Computed values

Crystal & Symmetry & Case & Functional & Average distance from each atom to its closest neighbor [angstrom] & Slab thickness between the outermost nuclei [angstrom] & min. internuclear distance [angstrom] \\
\hline
tetragonal ordered Sc0.5In0.25Al0.25N(110) surface & P4mm, No. 99 & 8.9 Å film & HSE06 & 2.092 & 6.920 & 1.982 \\
orthorhombic ZrGe (zirconium monogermanide) & Pnma, No. 62 & (110) slab, 3.4 Å film & r²SCAN & 2.637 & 2.358 & 2.487 \\